Calculated properties

compound, space group, theory, remark, average electron effective mass [m_e]
orthorhombic NaCsS2, "Imm2, #44", GAM, -, 0.61
trigonal BeCdSSe, "P3m1, #156", MS-B86bl, -, 0.24
orthorhombic Rb2SiP2, "Ibam, #72", vdW-DF-C09, -, 0.58
orthorhombic Lu3LaTe4F4, "Imm2, #44", TASK, -, 0.34
orthorhombic CuRbS, "Cmcm, #63", r2SCAN, -, 0.53
trigonal Al4SeS3Cl4, "P3m1, #156", r2SCAN+D3(BJ), -, 0.48
monoclinic PdBaO3, "C2/m, #12", r2SCAN, doubtful, 1.16
tetragonal NaCs2AsBr2Cl4, "I4/mmm, #139", r2SCAN-L, -, 0.58